Simulation summary

| Formula | Case | Method | Remark | Smallest bonded W–W distance [angstrom] | Length of the longest tungsten–tungsten bond [angstrom] | Closest W–C contact distance to the adsorbate [angstrom] | Longest W–C bond length to the adsorbate [angstrom] |
|---|---|---|---|---|---|---|---|
| W(110) (clean surface) | surface W atom (bonded to 10 W, and to 2 C of the adsorbate; 0.1 Å above the adsorbate-free surface's top heavy atom) beside intact adsorbed ZrCp(NMe2)3, at a coverage of 0.88/nm² | r2SCAN+rVV10 | partly dissociated, with a bond stretched by over 18% | 2.76 | 3.22 | 2.29 | 2.60 |